DFT-r2SCAN run on intermetallic Ru₄Ni (space group Immm), (010) slab, film thickness 7.4 Å finished: mean distance to the nearest neighbour = 2.519 Å, distance between the film's outermost nuclei = 5.415 Å, shortest distance between two atoms = 2.481 Å